KAuBr2 [#164]
functional: PET-MAD-S 1.6 (machine-learned potential)
ΔEf: -0.94 eV per atom

SnGe [P63/mmc]
functional: PET-OMat-S (machine-learned potential)
bulk modulus B0: 45 GPa